First-principles data

FrWCl6 (space group C2/c) / r2SCAN+U+rVV10 / Bader volume averaged over Fr sites: 39.5 Å³ / Bader volume averaged over W sites: 11.6 Å³ / Bader volume averaged over Cl sites: 29.7 Å³
MgTiPtZn (space group F-43m) / r2SCAN / Bader volume averaged over Mg sites: 5.5 Å³ / Bader volume averaged over Ti sites: 11.2 Å³ / Bader volume averaged over Pt sites: 28.3 Å³ / Bader volume averaged over Zn sites: 15.5 Å³
SrTi2O5 (space group Cmcm) / r2SCAN / Bader volume averaged over Sr sites: 16.0 Å³ / Bader volume averaged over Ti sites: 7.0 Å³ / Bader volume averaged over O sites: 13.5 Å³
TcBe8Al3 (space group P3m1) / r2SCAN / Bader volume averaged over Tc sites: 30.6 Å³ / Bader volume averaged over Be sites: 5.8 Å³ / Bader volume averaged over Al sites: 9.4 Å³
aluminium (space group P4132) / r2SCAN / Bader volume averaged over Al sites: 16.4 Å³
Cs2Cr2UO9(NO3)2 (space group P-1) / r2SCAN / Bader volume averaged over Cs sites: 37.0 Å³ / Bader volume averaged over Cr sites: 7.3 Å³ / Bader volume averaged over U sites: 14.6 Å³ / Bader volume averaged over N sites: 5.7 Å³ / Bader volume averaged over O sites: 17.2 Å³
Rb2Re3Se6 (space group C2/c) / r2SCAN+rVV10 / Bader volume averaged over Rb sites: 26.5 Å³ / Bader volume averaged over Re sites: 14.4 Å³ / Bader volume averaged over Se sites: 30.0 Å³
Ag14SnGe (space group Amm2) / r2SCAN / Bader volume averaged over Ag sites: 17.6 Å³ / Bader volume averaged over Sn sites: 19.7 Å³ / Bader volume averaged over Ge sites: 18.4 Å³
YCuAuIn (space group F-43m) / r2SCAN / Bader volume averaged over Y sites: 14.7 Å³ / Bader volume averaged over Cu sites: 17.9 Å³ / Bader volume averaged over Au sites: 25.3 Å³ / Bader volume averaged over In sites: 20.5 Å³
SrMgAu2Ge2 (space group P-3m1) / r2SCAN / Bader volume averaged over Sr sites: 19.4 Å³ / Bader volume averaged over Mg sites: 6.0 Å³ / Bader volume averaged over Au sites: 28.1 Å³ / Bader volume averaged over Ge sites: 22.7 Å³
CaMo3(BO3)4 (space group C2) / r2SCAN+U / Bader volume averaged over Ca sites: 12.5 Å³ / Bader volume averaged over Mo sites: 12.0 Å³ / Bader volume averaged over B sites: 1.5 Å³ / Bader volume averaged over O sites: 13.7 Å³
Sr3Ce2ThN6 (space group C2/m) / r2SCAN / Bader volume averaged over Sr sites: 17.8 Å³ / Bader volume averaged over Ce sites: 17.2 Å³ / Bader volume averaged over Th sites: 19.3 Å³ / Bader volume averaged over N sites: 17.2 Å³